DD-RSH-CAM predicts that a B_i center in Aurivillius-phase strontium bismuth tantalum oxide (Cmc21) has a B–O nearest-neighbour bond length for charge +3 of 1.35 Å and a B–O nearest-neighbour bond length for charge +1 of 1.46 Å.